Computed values

- zircon-type scandium vanadate, gap: HSE06, wavelength: 221, period: 90, width: 27, height: 134: Meep, on r²SCAN+U with the gap of HSE06 wire-grid extinction ratio (ER) at λ = 221 nm 29.2 dB, wire-grid transmittance T at λ = 221 nm 43 %